Q: What does HSE06 ΔSCF on r2SCAN geometries give for substitutional silicon on the aluminum site next to the oxygen self-interstitial ($\mathrm{Si_{Al}}$–$\mathrm{O_{i}}$) in corundum (Al$_2$O$_3$) (charge -3, atom: O with 4 Al at 1.77 to 2.02 Å and 3 O at 2.15 to 2.30 Å, part of the defect) (remark: such values missed their lab check)?
A: The O 1s binding energy shift with respect to the pristine bulk is -2.52 eV.

Q: What does LC-ωPBE-D3(BJ)/SMD//B3LYP-D4 give for the reaction SiF$_3$-OGa(OH)$_2$(H$_2$O) + OH⁻ (aqueous Si–O cleavage, Ga silicate cluster model) (3 added explicit waters, c(etchant) = 1 mol/L, along the associative path) (remark: this method missed its lab check; includes the metal's uptake of water; the metal may hold too few waters; forms with a further bridge, which can be much lower, were left out)?
A: The Gibbs energy ΔG at 25 °C of the third intermediate (an adduct) referenced to infinitely separated reactants is -66.9 kJ mol⁻¹ and the Gibbs free energy of the product complex relative to the separated reactants at 25 °C is -67.3 kJ mol⁻¹.

Q: What does HSE06 on r2SCAN geometries give for an O atom (bonded to 3 Ga and 1 Zn; 3.14 Å from the defect) at an O vacancy holding one H (charge -1; as H on metal; the missing O was bonded to 3 Ga; nearest metals Ga at 1.2 Å, Ga at 1.8 Å, Ga at 2.8 Å, Ga at 2.9 Å and Zn at 3.5 Å) in amorphous Ga-Zn oxide (Ga:Zn = 2:1) (remark: such values missed their lab check; a learned potential made the glass; metals trap two of the electrons; the sign means little, as η is near 1)?
A: The ¹⁷O quadrupole coupling C_Q (eQV_zz/h) is 2.99 MHz.

Q: What does GGA-PBEsol give for the band of the symmetric N-C stretch of CH3 bonded to N (one mode per cell) at the reacting site after the step O-H* + O-Hf(C5H5)(NMe2)2* → (O)2Hf(C5H5)(NMe2)* + HNMe2 (earlier: HfCp(NMe2)3 binds at O-H and loses NMe2 as HNMe2) on a-SiO$_2$ terminated by OH at an areal density of 4.1 nm⁻² (1.5 nm² surface cell) (remark: one small patch, and a learned potential made the glass; the product may have lower forms)?
A: The average length of the bonds undergoing the stretching vibration is 1.462 angstrom.